Calculated properties

r2SCAN + transition-state theory with r2SCAN vibrations predicts that Pt2Al3 [P-3m1] (stoichiometric crystal) (remark: this method missed its lab check on diffusion in compounds; a lower path may exist) has an activation energy for net-transport (non-tracer) diffusion of Al along the c axis at 300 °C of 2.17 eV, a log₁₀(D$_c$ / cm² s⁻¹) for net Al transport at 100 °C (non-tracer) of -30.9, a log₁₀(D$_c$ / cm² s⁻¹) for net Al transport at 300 °C (non-tracer) of -20.6, a log₁₀(D$_c$ / cm² s⁻¹) for net Al transport at 400 °C (non-tracer) of -17.8, a pre-exponential factor of the net-transport (non-tracer) diffusion coefficient of Al along the c axis of 0.03 cm²/s and an activation volume ΔV* of the net-transport diffusion coefficient of Al along c (not the tracer coefficient) of -0.46 atomic volumes.